DFT results

crystal	space group	theory	total magnetic moment per atom [μB per atom]	expt.
CeY2N3	P-3m1	DFT (r2SCAN)	0.11	-
LaY2Mg	Immm	DFT (r2SCAN)	0.00	-
TlCuScBr6	C2	r2SCAN+U+rVV10	0.00	-
Sr2PtAmO6	P21/c	DFT (r2SCAN)	0.50	-
BaTi10O20	P-1	r2SCAN+U	0.06	-
UPu2S6	Immm	DFT (r2SCAN)	1.11	-
Fe3GaN	Cmcm	DFT (r2SCAN)	0.49	-
YNi10Si2	P4/nmm	DFT (r2SCAN)	0.00	-
Gd2HfS5	Pnma	DFT (r2SCAN)	0.00	-
Mg2Ti3VS8	Cm	DFT (r2SCAN)	0.36	-
LiEu2(CN2)Br3	Fd-3m	DFT (r2SCAN)	1.56	-
Cs2NaPu3O12	R-3m	DFT (r2SCAN)	0.06	-
CaMoF6	C2/m	r2SCAN+U	0.00	-
K2PaSb2Se6	C2/m	r2SCAN+rVV10	0.00	-
pyrite-type manganese diselenide	-	DFT (r2SCAN)	0.00	MnSe2 (P-3m1): saturation moment per atom 1.3 μB (monolayer, film, approximate, MBE-grown on GaSe-seeded GaAs)
Cu3MnS4	Pmn21	DFT (r2SCAN)	0.25	-
NbVO4	I41md	r2SCAN+U	0.33	-
Na2CoCl6	P21/c	r2SCAN+U	0.11	-
AgCu(SeO4)2	P-1	DFT (r2SCAN)	0.00	-
Zn2MnO4	P4322	r2SCAN+U	0.00	-
Sr7Ni	C2/c	DFT (r2SCAN)	0.06	-
RaMnCl5	Cc	r2SCAN+U+rVV10	0.00	-
Rb(O2)2	Cmce	DFT (r2SCAN)	0.60	-
Fe4Co	I4/m	DFT (r2SCAN)	2.49	-